DFT results

crystal, symmetry, method, "energy of mixing ΔE_mix (reference states: InBAl₂Sb₄ and InBAl₂P₄, both in space group Pmm2) [meV per atom]"
orthorhombic Al₂BInP₃Sb, Pmm2, SevenNet-0 (machine-learned potential), -1.597